{"compound": "the gas-phase oxygen transfer VOCl3 + CO → VCl3 + CO2", "method": "r²SCAN-D4//ωB97X-D3(BJ)", "remark": "the same calculation in ωB97M-V missed its lab check on activation energies; spin-contaminated; part of the path wasn't followed, so the barrier may be higher", "298 K enthalpy of the transition structure on the singlet PES relative to infinitely separated reactants [kJ/mol]": 110.4}